Calculated properties

compound, space group, functional, shear modulus [GPa], Young's modulus E [GPa], experiment
Nb5Ti14O4N17, "P-1, no. 2", r²SCAN, 153, 382, -
Sr2Ca3V3O13, P63/m, r²SCAN+U, 38, 98, -
Au, P-3m1, r²SCAN+rVV10, 18, 51, "Au (Fm-3m): shear modulus 28.5 GPa (polycrystal, hard drawn), Young's modulus 77 GPa (293 K)"
tetragonal spinel zinc orthogermanate, -, r²SCAN+rVV10, 78, 205, -
CsNbTeO6, Ima2, r²SCAN, 84, 204, -
GaTaW8Se3S15, P-3m1, r²SCAN+rVV10, 35, 85, -
ScAl(BO3)2, P2/c, r²SCAN, 106, 269, -
GdScS3, Pnma, r²SCAN, 40, 102, -